NiSi (Pnma) (MnP-type structure, axes b < a < c, in shear on (010) along [100], other stresses relaxed) was studied in DFT-r2SCAN, where its effective elastic constant of the slowest sound wave at shear strain γ = 14% equals 27.3 GPa.
Within ωB97M-V/C-PCM//B3LYP-D4, the aqueous cleavage of the Sb-O bond of Sb(OH)2-OSb(OH)2 (a cluster model of the native oxide of a III-V compound of Sb) by F⁻ (3 further explicit waters, etchant at 1 mol/L, associative path) (remark: this method missed its lab check) is found to have a free energy of the pre-reaction complex with respect to the isolated reactants at 25 °C of 23.5 kJ/mol, an activation free energy from the separated reactants to the first transition state (Sb–F bond formation) at 25 °C of 18.6 kJ/mol, a ΔG(INT1, adduct) at 25 °C relative to separated reactants of 5.0 kJ/mol, a ΔG(TS2, 2 H transfers) vs. separated reactants at 25 °C of 41.0 kJ/mol, a G<sub>rel</sub> of intermediate 2 (adduct, 25 °C, reference: reactants at infinite separation) of 38.3 kJ/mol and a ΔG(TS3, H transfer) vs. separated reactants at 25 °C of 43.7 kJ/mol.
the gas-phase reaction IrF<sub>6</sub> + N<sub>2</sub>H<sub>4</sub> → Ir(NH<sub>2</sub>NH)F<sub>5</sub> + HF was studied in transition-state theory with Eckart tunneling on r2SCAN-D4//ωB97X-D3(BJ) (remark: the same calculation in ωB97M-V missed its lab check on rates; in ωB97M-V at 300 °C it's limited by collisions, so only an upper bound; spin-contaminated; one step's saddle wasn't found in DFT; needs a change of spin, so may be far slower; overstated, as the saddle lies below the reactants; strong spin-orbit coupling is left out), where its log_10(k<sub>∞</sub>/cm³ molecule⁻¹ s⁻¹) at 100 °C on the doublet surface equals -9.4, its log_10(k<sub>∞</sub>/cm³ molecule⁻¹ s⁻¹) at 200 °C on the doublet surface equals -9.3, its log_10(k<sub>∞</sub>/cm³ molecule⁻¹ s⁻¹) at 300 °C on the doublet surface equals -9.3 and its log_10(k<sub>∞</sub>/cm³ molecule⁻¹ s⁻¹) at 400 °C on the doublet surface equals -9.3.
Within r2SCAN+rVV10 in VASP, B<sub>2</sub>H<sub>6</sub> on H-terminated Si(111), all top-layer Si dangling bonds capped by H (coverage 0.87 per nm², intact) (remark: not checked against measurements) is found to have an E<sub>ad</sub> (negative values indicate attraction to the surface) of -0.16 eV.
gaseous CrO2⁻ (anion of: chromium dioxide) was studied in ωB97M-V//ωB97X-D3(BJ), where its spin multiplicity of the ground state equals 4.
Within r2SCAN+rVV10, 1T-PtSe<sub>2</sub> monolayer, free-standing, with one top-side Se point vacancy and one Zn atom (where it lands from above) is found to have an electrons lost by Zn according to Bader charge analysis of 0.65 e, a Hirshfeld spin population of Zn, N↑ − N↓ of 0.11 μ_B, a net magnetic moment (spin) of 2 μ_B and a shortest Zn-Pt distance of 2.45 Å.
the reaction Ti(CH3CH(CH3)O)3(CH3C(CH3)O)* → Ti(CH3CH(CH3)O)3* + CH3C(CH3)O* on N/Ti-terminated TiN(100) was studied in r2SCAN+rVV10//rev-vdW-DF2 (remark: the same calculation in rev-vdW-DF2 missed its lab check), where its intrinsic activation energy of the surface step, from the adsorbed reactant equals 1.95 eV.
the bcc W(110) / Ir2Si-terminated MnP-type IrSi(101) junction (listed from the bottom up, matched at 15:4 surface cells, strained by up to 2.4%, close-packed rows parallel) was studied in RPBE (remark: the same calculation in r2SCAN missed its lab check; an idealized interface; a lower structure may exist), where its work of adhesion of IrSi on W equals 3.61 J m-2.